{"formula": "interstitial oxygen near the interface between amorphous Al2O3 and monolayer MoS2", "case": "in amorphous Al2O3, 5.5 Å away from interface 1, relaxed coordination 2 × Al + 1 × O in charge state +1 and 3 × Al in charge state -2", "xc": "HSE06+D3(BJ)", "remark": "one site in one model; the glass itself may hold the carrier; this method missed its lab check", "ε(+1/0) − E_VBM (monolayer MoS2) [eV]": 0.12, "(+1/0) defect level below E_C of 1L MoS2 [eV]": 2.00, "Fermi level above the amorphous Al2O3 VBM at which charge states +1 and 0 have equal formation energy [eV]": 0.90, "separation between the amorphous Al2O3 conduction-band edge and the +1/0 trap level, E_C − E_t [eV]": 4.54}
{"formula": "S_O substitutional defect near the interface of amorphous HfO2 on 1L MoS2", "case": "d = 1.2 Å from interface 1 into a-HfO2, local coordination 3 × Hf", "xc": "TASK", "remark": "one site in one model; a metastable level in HSE06; includes a wider rearrangement of the stack; the same calculation in HSE06 missed its lab check", "ε(+2/+1) − E_VBM (monolayer MoS2) [eV]": 0.82}